Calculated properties

Sc2Mn3Ir [R-3m, rhombohedral] by HSE06 (remark: doubtful: it relaxed to a cell whose proportions differ from the given one's by over 8%) → volume 18.2 Å³ per atom
Sc2TeS [R3m] by BEEF-vdW → volume 21.4 Å³ per atom